ZrMo2O8 (space group C2/c), V substituting for Mo, 1 in 8
functional: r2SCAN+rVV10
remark: doubtful: the cell isn't fully relaxed
theoretical widest gap in the density of states around E<sub>F</sub>: 2.406 eV
theoretical E<sub>LUMO</sub> − E<sub>HOMO</sub>: 0.774 eV

HfTaW2Si2 (space group Fmm2), neutral Hf vacancy, 36-atom cell
functional: r2SCAN
density of states N(E) averaged over approximately E<sub>F</sub> ± 0.4 eV: 0.616 states/eV per atom

SnGeSTe (space group Pm, #6), sheet, 1-layer slab
functional: HSE06
remark: doubtful
conduction band minimum below the vacuum level: 4.1 eV

BaSrGa2Al2 (space group P4mm)
functional: M06-SX
density of states N(E) averaged over approximately E<sub>F</sub> ± 0.4 eV: 0.212 states/eV per atom